compound, space group, system, method, remark, result
B2 zirconium cobalt, "Pm-3m, no. 221", -, DFT (PBEsol), not the ground state, magnetic moment per atom 0.23 μB/atom
Al2ZnHf3, "P4/mmm, no. 123", -, AM05, -, average volume per atom 17.9 Å³/atom
HfNb2C3, "Immm, no. 71", on the lattice of Nb2TiC3, DFT (r2SCAN), -, ⟨dNN⟩ 2.212 Å; mean bond length between the Hf site and its 6 nearest neighbours 2.226 Å
TiPd2O6, P-31m, -, DFT (PBEsol), doubtful, "orientationally averaged electronic relative permittivity εr,∞ 15.03; long-wavelength index of refraction (isotropic average) 3.877"
AuBa2P, "R3m, no. 160", -, PET-OMAD-S (machine-learned potential), -, polycrystalline shear modulus in the Voigt-Reuss-Hill approximation 12.04 GPa; modulus of elasticity (Hill average) 31.59 GPa; elastic stiffness coefficient c11 43.29 GPa; elastic stiffness coefficient c12 22.63 GPa; elastic stiffness coefficient c13 20.42 GPa; elastic stiffness coefficient c33 38.37 GPa
Al8Pt3Pd, "Pm-3m, no. 221", -, DFT (PBEsol), -, average volume per atom 17.0 Å³/atom
SnC, Imm2, -, DFT (r2SCAN), without LO-TO splitting, highest-frequency Γ mode without LO–TO splitting 977 cm-1
CsLi2Bi, Pmmn, -, DFT (PBEsol), -, θD^el 148.7 K
Li5Se, "P-62m, no. 189", on the lattice of Ag5Se, DFT (r2SCAN), -, product of resistivity and electron mean free path along the c direction 22.15 10⁻¹⁶ Ω m²
GaFrO2, "I-42d, no. 122", -1.2% biaxial strain in the (001) plane, r²SCAN+D3(BJ)-ATM, without LO-TO splitting, highest-frequency Γ mode without LO–TO splitting 838 cm-1
VLiNaKSe4, "I-4, no. 82", -, DFT (r2SCAN), doubtful, "orientationally averaged electronic relative permittivity εr,∞ 5.263; long-wavelength index of refraction (isotropic average) 2.294"
ZrSc2Ba3S7O2, "C2/m, no. 12", -, MACE-MPA-0 (machine-learned potential), -, bulk modulus K 61 GPa
PdCo4Pt, "P2/m, no. 10", -, PBEsol+SOC, -, calculated band gap 0.00 eV
PbMg5Se6, C2/m, -, DFT (PBEsol), without LO-TO splitting, highest-frequency Γ mode without LO–TO splitting 288 cm-1
Al3Ga2In2P7, "R3m, no. 160", -, DFT (r2SCAN), doubtful, c-axis lattice thermal conductivity at 300 K 16.67 W/(m·K)
TiLa2SrO6, "R-3, no. 148", -, SevenNet-0 (machine-learned potential), without LO-TO splitting, highest-frequency Γ mode without LO–TO splitting 627 cm-1
AlW, "Fd-3m, no. 227", -, DFT (r2SCAN), -, average volume per atom 15.0 Å³/atom
Na2TlPSe4, I-42m, -, PET-OMat-S (machine-learned potential), -, E_form -0.60 eV/atom
Au3Cr, "Pm-3m, no. 221", -, AM05, -, lowest q = 0 optical phonon frequency ν_opt (minus sign if imaginary) 88.50 cm-1
YCd2NbO6, R3, -, hybrid DFT (HSE06), -, calculated smallest direct gap 4.178 eV
ordered Ir2NiAl0.5In2.5, "I4/mmm, no. 139", -, HSEsol, without LO-TO splitting, highest-frequency Γ mode without LO–TO splitting 288 cm-1
Zn3Sr2O5, "Immm, no. 71", -, DFT (r2SCAN), -, E_form -2.10 eV/atom
ordered Cd0.2Zn0.8S0.4Te0.6, "R3m, no. 160", -, Stillinger-Weber (force field), -, lowest q = 0 optical phonon frequency ν_opt (minus sign if imaginary) 39.12 cm-1
TlLiS, "P3m1, no. 156", -, hybrid DFT (HSE06), "doubtful: the k-points may have missed a band edge, or a crossing of bands", calculated band gap 1.95 eV